DFT results

crystal	system	functional	remark	result
O vacancy near the interface of a HfO₂ and SiO₂ bilayer on Si(110), HfO₂ outermost	amorphous HfO₂ side of the first SiO₂/HfO₂ boundary, interface 2, depth 1.5 Å, site coordinated to 3 Hf	HISS	one site in one model; the same calculation in HSE06 missed its lab check	transition level above valence band of Si (+1/0) 0.96 eV
(2×1) Si(001) with H termination everywhere else	band of the Si-H stretch of SiH bonded to Ge and two Si (one mode per cell) at the reacting site after the step Cl* + H* → HCl(g) (with one atom from each of two neighbouring top atoms that aren't dimerised (SiH-Cl and GeH-H); each site atom also has an outer H), cell area 2.4 nm²	r²SCAN+rVV10	not checked against measurements; this method's intensities are noisy on Si and Ge, and weak ones by twofold or more; the product may have lower forms	infrared intensity (per cell, field normal to the surface) 18 km/mol